Computed values

VPd<sub>14</sub>Al (P4/mmm) by r²SCAN → net magnetic moment μ 0.1 Bohr magnetons per atom
Rb<sub>2</sub>SrGeCl<sub>6</sub> (P2<sub>1</sub>/c) by HSE → calculated energy gap 4.8 eV
Zr<sub>2</sub>FeNi<sub>3</sub> (R-3m) by r²SCAN → plasma energy 3.21 eV, rms Fermi velocity ⟨v_F²⟩^(1/2) 2.48 ×10⁵ m/s, bulk resistivity × electron mean free path 13.2 ×10⁻¹⁶ Ω m², minimum plasma energy ħω_p 3.14 eV, largest intraband plasma frequency 3.35 eV, resistivity × MFP along the best axis 11.7 ×10⁻¹⁶ Ω m²
CaMg<sub>4</sub>Cu<sub>2</sub> (P4<sub>2</sub>/mnm) by r²SCAN → average Bader volume of Ca 16.2 Å3, average Bader volume of Mg 10.2 Å3, average Bader volume of Cu 44.7 Å3